Calculated properties

formula  space group  case  theory  electron effective mass [m0]
ScGa₂AlO₆  R3  -  r2SCAN meta-GGA  0.39
cubic barium dichloride  Fm3̄m  +0.75% uniaxial strain along [001]  DFT (PBE)  0.40